the gas-phase reaction Y(NHtBu)3 → Y(NHtBu)2 + NHtBu | PBE0-D3(BJ) | Y-N distance to the leaving ligand in the reactant: 2.157 Å | total Wiberg-Mayer bond order to the leaving ligand: 0.94 | relaxed force constant of the bond that breaks: 215 N/m | Bader charge on the leaving ligand in the reactant: -0.70 e | electronic dissociation energy to unrelaxed fragments: 382 kJ/mol
gas-phase reaction YCl3(NHMe2) → YCl3 + HNMe2 | PBE0-D3(BJ) | Y-N distance to the leaving ligand in the reactant: 2.402 Å | total Wiberg-Mayer bond order to the leaving ligand: 0.41 | relaxed force constant of the bond that breaks: 103 N/m | Bader charge on the leaving ligand in the reactant: 0.09 e | electronic dissociation energy to unrelaxed fragments: 175 kJ/mol
gas-phase reaction YCp2(hmds) → YCp2 + hmds, hmds: bis(trimethylsilyl)amido | PBE0-D3(BJ) | Y-N distance to the leaving ligand in the reactant: 2.213 Å | total Wiberg-Mayer bond order to the leaving ligand: 0.68 | relaxed force constant of the bond that breaks: 164 N/m | Bader charge on the leaving ligand in the reactant: -0.73 e | electronic dissociation energy to unrelaxed fragments: 489 kJ/mol
gas-phase reaction YCp3(NCMe) → YCp3 + MeCN, NCMe: acetonitrile | PBE0-D3(BJ) | Y-N distance to the leaving ligand in the reactant: 2.465 Å | total Wiberg-Mayer bond order to the leaving ligand: 0.35 | relaxed force constant of the bond that breaks: 63 N/m | Bader charge on the leaving ligand in the reactant: 0.01 e | electronic dissociation energy to unrelaxed fragments: 79 kJ/mol
gas-phase reaction YCl3(NH2Me) → YCl3 + MeNH2 | PBE0-D3(BJ) | Y-N distance to the leaving ligand in the reactant: 2.404 Å | total Wiberg-Mayer bond order to the leaving ligand: 0.42 | relaxed force constant of the bond that breaks: 99 N/m | Bader charge on the leaving ligand in the reactant: 0.09 e | electronic dissociation energy to unrelaxed fragments: 166 kJ/mol